Compound; Space group; Functional; Result
ZrNb2Sb; Cmcm; DFT-r2SCAN; avg. Im ε_inter for λ from 800 to 2500 nm 41
messelite Ca2Fe(PO4)2·2H2O; -; r2SCAN+U; "shortest H–O bond length 0.99 Å; shortest P–O bond length 1.52 Å; shortest Fe–O bond length 2.14 Å; shortest Ca–O bond length 2.32 Å"
ScNbRh6; P-6m2; DFT-r2SCAN; "mean Sc Bader volume 9.2 Å3; mean Nb Bader volume 12.2 Å3; mean Rh Bader volume 16.0 Å3"
TiGeO3; R-3; r2SCAN+U+rVV10; "3d orbital population per Ti atom (occupied states) 1.9; barycentre of the filled part of the Ti 3d band referenced to the valence band edge E_v -5.00 eV; 4s orbital population per Ge atom (occupied states) 1.5; barycentre of the filled part of the Ge 4s band referenced to the valence band edge E_v -5.28 eV; 4p orbital population per Ge atom (occupied states) 1.2; barycentre of the filled part of the Ge 4p band referenced to the valence band edge E_v -3.97 eV"